First-principles data

Q: What does PBEsol ΔSCF on r2SCAN+rVV10 geometries give for a surface Hf atom (bonded to 6 O, and to F of the adsorbate; 1.5 Å below the adsorbate-free surface's top heavy atom) beside reacted SF4 (split into F3S (on O) and F (on Hf)) on (-111)-oriented monoclinic HfO2 after surface hydroxylation (2.3 × 10¹⁴ terminal and 2.3 × 10¹⁴ bridging OH groups/cm²) (coverage 0.76 per nm²) (remark: its lab check passed, but had no case like this; other products may be lower; less sure for a transition metal in a compound)?
A: The ΔE_B(Hf 4f7/2) relative to the substrate line is 0.05 eV.